DFT results

According to r²SCANh, Bi8BeIr7O32 (space group P1) has an enthalpy of formation of -1.00 eV atom⁻¹.